compound  space group  system  method  remark  elastic Debye temperature θD [K]
Zr3TiSb2As2  P-3m1  P3m1 order with 5% unlike pairs  PET-MAD-S 1.6 (machine-learned potential)  -  336.4
Ca4Pd3PtZn2  C2, no. 5  -  PBEsol  -  266.1
InGeBi  Cm, no. 8  -  r²SCAN  -  156.3
VRhPd6  P4/mmm, no. 123  -  r²SCAN  -  353.5
AgGa2S3Br  Cm, no. 8  on the lattice of AgGa2S3I  PBEsol  -  227.2
CaMgOS  P63mc, no. 186  -  PBEsol  -  471.9
Hf3Ga3Al2  Pmmm, no. 47  on the lattice of Ti3Ga3Al2  HSE06  -  429.1
PtAuO2  P2/m  -  vdW-DF2  -  209.7
Hg2Be3S4Se  I-4m2  -  PBEsol  -  312.1
La4AlSiNO8  P21/c, no. 14  -  PBEsol  -  422.2
Ga5NAs4  Imm2, no. 44  -  PET-OMat-S (machine-learned potential)  -  338.7
Be2Ge2P3Sb  C2, no. 5  on the lattice of Be2Ge2P3As  r²SCAN  -  491.0
BaAg2  Imma, no. 74  on the lattice of BaZn2  PBEsol  -  176.6
PbRuO3  P21/m  -  r²SCAN  -  291.8
Cu7Ag  Fm-3m  on the lattice of Pd7Ag  BEEF-vdW  doubtful  234.7
Lu2C  R-3m, no. 166  -  HISS  -  285.0